At the GGA-PBEsol level, BSi2As (space group I-42d) (on the lattice of BSi2P) shows a density of states N(E) averaged over approximately E_F ± 0.2 eV of 0.053 states/eV per atom.
According to r²SCAN, Ti3TaN (titanium tantalum nitride) (space group Pm-3m, #221) (in the unit cell of Hf3TaN) has a density of states N(E) averaged over approximately E_F ± 0.2 eV of 0.598 states/eV per atom.
At the GGA-PBEsol level, intermetallic Pd5Sn (space group C2/m, #12) ((010)-plane biaxial strain: -3%) shows a density of states N(E) averaged over approximately E_F ± 0.2 eV of 0.599 states/eV per atom, a strain energy of 18.51 meV/atom and an average of the two in-plane principal stresses (tension taken as positive) of -7.262 GPa.
According to r²SCAN, CaScS2 (calcium scandium sulfide) (space group P4/mmm, #123) (in the unit cell of CaYS2) has a density of states N(E) averaged over approximately E_F ± 0.2 eV of 0.416 states/eV per atom, an average Fermi velocity of 5.436 10⁵ m/s, a directionally averaged bare plasma frequency of 4.068 eV, an ω_p (basal plane) of 4.138 eV, a c-axis Drude plasma frequency of 3.925 eV and a ⟨ρλ⟩ (orientational average) of 17.31 10⁻¹⁶ Ω m².